formula	symmetry	system	functional	result
rock-salt VC	Fm-3m	Zr substituting for V, 1 in 16	r2SCAN meta-GGA	lattice parameter a 4.190 Å; average distance from the dopant site to its 6 nearest neighbors 2.184 Å; volume change per atom 3.023 %
tetragonal ordered Ge$_{0.5}$Si$_{0.5}$O$_{2}$	I4$_{1}$md	-	DFT (PBEsol)	lattice parameter a 6.096 Å; unit-cell edge length c 5.576 Å